DFT results

SCAN run on ScInN2 (P4/mmm), (110) surface, 11.4 Å film finished: ionisation energy = 3.88 eV
PBEsol run on AuScO2 (P63/mmc), (10-10) facet, slab thickness = 5.6 Å finished: ionisation energy = 5.38 eV